{"compound": "rhombohedral ordered SnP0.5As0.5", "space_group": "No. 160", "method": "PET-MAD-S 1.6+D3(BJ) (machine-learned potential)", "heat of formation [eV per atom]": -0.01}
{"compound": "tetragonal Cd2ScGe", "space_group": "No. 123", "method": "HSE", "volume per atom [Å3/atom]": 20.2}
{"compound": "trigonal CuGeBi", "space_group": "No. 156", "method": "PET-OMat-S (machine-learned potential)", "incompressibility [GPa]": 46}
{"compound": "orthorhombic CdPbGeO4", "space_group": "No. 26", "method": "HSEsol+SOC", "remark": "doubtful", "calculated band gap [eV]": 0.40}
{"compound": "rhombohedral ordered Mg0.5Cd0.5O", "space_group": "No. 160", "system": "at 4 GPa", "method": "r²SCAN", "calculated E_g (direct) [eV]": 1.239}
{"compound": "tetragonal Mn2AlSi", "space_group": "No. 123", "method": "r²SCAN", "remark": "doubtful: the cells may be in different spin or electronic states, so their differences needn't come from the stated change", "heat of formation [eV per atom]": -0.19}
{"compound": "Ni4Mg3In5", "space_group": "P-43m", "method": "vdW-DF-cx", "volume per atom [Å3/atom]": 19.0}
{"compound": "orthorhombic ordered Ga0.5Al0.5BP2", "space_group": "No. 38", "method": "SevenNet-l3i5 (machine-learned potential)", "Debye temperature from elastic constants [K]": 564.1}
{"compound": "orthorhombic Li3Cu", "space_group": "No. 25", "method": "GGA-PBEsol", "heat of formation [eV per atom]": 0.06}
{"compound": "trigonal Co2SiGe2", "space_group": "No. 164", "system": "on the lattice of Co2GaGe2", "method": "HSE", "remark": "without LO-TO splitting", "highest optical phonon frequency at Γ [cm-1]": 320}
{"compound": "V2CuGa", "space_group": "Pmmm", "method": "GGA-PBEsol", "incompressibility [GPa]": 178}
{"compound": "tetragonal ordered BaS0.25Se0.75", "space_group": "No. 123", "method": "GLLB-SC", "hole effective mass (harmonic mean over directions) [m_0]": 0.611}
{"compound": "Ge2ScSbSe5", "space_group": "R3m", "method": "rVV10", "incompressibility [GPa]": 34}
{"compound": "orthorhombic SrZrO3 (strontium zirconium trioxide)", "space_group": "No. 62", "system": "+4.5% shear strain between [010] and [100]", "method": "HSE", "calculated band gap [eV]": 5.21}
{"compound": "Mg3ZnO4", "space_group": "Pmmm", "system": "-3% uniaxial strain along [010], other dimensions held", "method": "DD-RSH-CAM", "calculated band gap [eV]": 6.93}
{"compound": "AlSbSiS", "space_group": "P3m1", "method": "rev-vdW-DF2", "elastic stiffness c33 [GPa]": 24.68, "elastic stiffness c44 [GPa]": 6.99, "Poisson's ratio (Voigt–Reuss–Hill average)": 0.255}
{"compound": "Sc2Ga2InN5", "space_group": "Immm", "method": "GGA-PBEsol", "electron effective mass [m_0]": 0.52}
{"compound": "GaAl2P2As", "space_group": "I-4m2", "system": "+4.5% uniaxial strain along [110], other dimensions held", "method": "HSE", "calculated E_g (direct) [eV]": 2.305}
{"compound": "trigonal Fe5Ge", "space_group": "No. 164", "method": "HSE", "remark": "without LO-TO splitting", "highest optical phonon frequency at Γ [cm-1]": 307}
{"compound": "tetragonal CaZnAl", "space_group": "No. 129", "method": "MS2", "remark": "doubtful: it includes the strain energy of another functional's geometry", "heat of formation [eV per atom]": -0.24}
{"compound": "monoclinic La4S2TeSeH4", "space_group": "No. 12", "method": "GGA-PBEsol", "hole effective mass (harmonic mean over directions) [m_0]": 0.686, "Hill shear modulus [GPa]": 52.16, "Young's modulus (Voigt–Reuss–Hill average) [GPa]": 128.1, "highest phonon frequency at q = 0 for the cell used in the calculation [cm-1]": 1080, "mixing enthalpy with respect to P-3m1 La2STeH2 and P-3m1 La2SSeH2 [meV atom⁻¹]": 10.88, "Poisson's ratio (Voigt–Reuss–Hill average)": 0.228}
{"compound": "ScPtCd", "space_group": "I4mm", "method": "GGA-PBEsol", "lowest zone-centre optic mode frequency (negative when imaginary) [cm-1]": 108.1}
{"compound": "trigonal Ga4B2As3Sb3", "space_group": "No. 156", "system": "+1.5% biaxial strain in the (0001) plane, other dimensions held", "method": "r²SCAN", "remark": "without LO-TO splitting", "highest optical phonon frequency at Γ [cm-1]": 625}
{"compound": "tetragonal Pt8NiAu", "space_group": "No. 83", "method": "EAM (force field)", "Hill shear modulus [GPa]": 62.50, "Young's modulus (Voigt–Reuss–Hill average) [GPa]": 174.1, "highest phonon frequency at q = 0 for the cell used in the calculation [cm-1]": 188.1, "mixing enthalpy with respect to I4/m Pt4Au and I4/m Pt4Ni [meV atom⁻¹]": 4.274, "Poisson's ratio (Voigt–Reuss–Hill average)": 0.393, "polycrystalline longitudinal elastic wave velocity v_l [km/s]": 4.164}